Crystal	System	Method	Remark	Result
HfO$_2$($\bar{1}$11) (monoclinic, clean surface)	surface O atom (bonded to 2 Hf, and to Sn of the adsorbate; 0.1 Å above the adsorbate-free surface's top heavy atom) beside intact adsorbed Sn(NMe2)4, coverage = 0.76/nm2	r2SCAN on r2SCAN+rVV10 geometries	-	initial-state Bader charge of O (no core hole) -1.29 e; Bader charge of O with the core hole (hole charge included) -0.80 e
hydroxylated (0001) surface of hexagonal La$_2$O$_3$ with 10.0 OH groups per nm²	O atom (bonded to C, and to 2 La of the surface) of intact adsorbed acetic acid, coverage = 0.83/nm2	r2SCAN on r2SCAN+rVV10 geometries	one of several forms of this termination; the surface is metastable, as it has a lower form; at best metastable, as a reacted form is lower; a bond of the surface opens	initial-state Bader charge of O (no core hole) -1.32 e